Computed values

bare θ-TaN(0001), ending in Ta, surface Ta atom (bonded to 3 N, and to O and Mo of the adsorbate; level with the adsorbate-free surface's top heavy atom; one of 2 alike) beside reacted MoO2Cl2 (split into ClMo (on Ta), 2 × O (on Ta) and Cl (on Ta)), adsorbed at a surface density of 1.12 × 10¹⁴ per cm²
functional: RPBE ΔSCF on r2SCAN+rVV10 geometries
remark: its lab check passed, but had no case like this; the surface is metastable, as it has a lower form; other products may be lower
tantalum 4f7/2 core-electron binding energy shift (ΔCEBE) from the same level in the substrate: -0.71 eV

amorphous Ta$_2$O$_5$ with 4.7 OH groups/nm², Ta atom (in C6H18N3Ta; bonded to 3 N, and to 2 O of the surface) of the adsorbed product of the step O-H* + O-Ta(NMe2)4* → (O)2Ta(NMe2)3* + HNMe2 (earlier: Ta(NMe2)5 binds at O-H and loses NMe2 as HNMe2), adsorbed at a surface density of 0.79 × 10¹⁴ per cm²
functional: HSE06 ΔSCF on r2SCAN+rVV10 geometries
remark: not checked against measurements; one small patch, and a learned potential made the glass; the surface is metastable, as it has a lower form; the product may have lower forms; less sure for a transition metal in a compound
ΔBE of Ta 4f7/2 vs. 5-fold N-coordinated Ta in gas-phase Ta(N(CH3)2)5: 0.95 eV

OH-terminated anatase TiO$_2$(001) (4.7 terminal OH nm⁻²), Ta atom (in C10H31N5Ta; bonded to 5 N, and to O of the surface) of reacted Ta(NMe2)5 (turned into C10H31N5Ta (with H from the slab, on O)), adsorbed at a surface density of 0.78 × 10¹⁴ per cm²
functional: r2SCAN ΔSCF on r2SCAN+rVV10 geometries
remark: not checked against measurements; the real surface's full reconstruction is left out; other products may be lower; less sure for a transition metal in a compound
ΔBE of Ta 4f7/2 vs. 5-fold N-coordinated Ta in gas-phase Ta(N(CH3)2)5: 0.47 eV
initial-state part of the Ta 4f7/2 shift (relative to Ta bonded to 5 N in gaseous Ta(NMe2)5): 1.41 eV
final-state (screening) part of the Ta 4f7/2 shift (relative to Ta bonded to 5 N in gaseous Ta(NMe2)5): -0.94 eV